At the transition-state theory on PBEsol with r2SCAN+rVV10's prefactor level, a single tungsten adatom on Cu(100) whose surface layer is a quarter Al (remark: not checked against measurements; the adatom is metastable, as it's lower once it enters or rearranges the surface; probably depends on the cell's size; functionals disagree on its spin; the added element's arrangement is assumed; the prefactor is assumed, and may be tenfold off) shows a rate constant kex(25 °C) per path for exchange with a surface atom of 8.8e+06 s⁻¹, a rate constant kex(100 °C) per path for exchange with a surface atom of 1.1e+08 s⁻¹, a rate constant kex(250 °C) per path for exchange with a surface atom of 2e+09 s⁻¹ and a rate constant kex(400 °C) per path for exchange with a surface atom of 9.7e+09 s⁻¹.
At the transition-state theory on r2SCAN+rVV10 with PBEsol's prefactor level, a single Mo adatom on Ta(110) with Ni in a quarter of its top layer (remark: not checked against measurements; the slab's magnetism may be an artefact; the added element's arrangement is assumed; the prefactor is assumed, and may be tenfold off) shows a rate constant kex(25 °C) per path for exchange with a surface atom of 3.1e+08 s⁻¹, a rate constant kex(100 °C) per path for exchange with a surface atom of 2.1e+09 s⁻¹, a rate constant kex(250 °C) per path for exchange with a surface atom of 1.9e+10 s⁻¹ and a rate constant kex(400 °C) per path for exchange with a surface atom of 6.3e+10 s⁻¹.